Computed values

Formula  Symmetry  Case  Theory  Remark  N(E) within ~0.4 eV of E_F [states/eV per atom]
monoclinic C₅Mo₂Si₃  Cm  neutral point defect Hᵢ, supercell of 30 atoms  r²SCAN  doubtful: the average over energy may be far from the value at the Fermi level itself, and can even change the other way  0.311